At the r2SCAN meta-GGA level, an O atom (bonded to 1 In and 2 Ga; to 2 In and 2 Ga without the defect; 3.68 Å from the defect) at an O vacancy (charge 0; the missing O was bonded to 2 In and 1 Zn; nearest metals In at 1.6 Å, In at 1.9 Å, Zn at 3.4 Å, Zn at 3.4 Å and Zn at 3.5 Å) in a-InGaZnO4 (low density, 5.53 g/cc) (remark: not checked against measurements; a learned potential made the glass; with the core hole its sign may differ) shows an O 1s binding energy shift without final-state effects, relative to the O average in the defect-free film of 0.13 eV and an O 1s binding energy shift without final-state effects, relative to the same atom in the absence of the defect of -0.47 eV.